First-principles data

Sr2ZnNbO6 [R-3]; r2SCAN meta-GGA; heat of formation -2.7 eV per atom